Calculated properties

We ran TASK on F interstitial near the amorphous HfO2/amorphous InGaZnO4 interface (5.0 Å into the amorphous InGaZnO4 from interface 2, bonded to 1 In + 1 Zn at charge -1) (remark: one site in one model; shallow levels aren't counted) and found that its stable charge across the gap of amorphous InGaZnO4 is -1 e. We ran r²SCAN on interstitial Zn near the a-SiO2/a-InGaZnO4 interface (model 2) (within amorphous SiO2, 0.7 Å off interface 1, attached to 4 O in charge state q = +2, to 4 O in charge state q = 0) (remark: one site in one model; shallow levels aren't counted; includes a wider rearrangement of the stack) and found that its stable charge across the gap of amorphous InGaZnO4 is 2 e.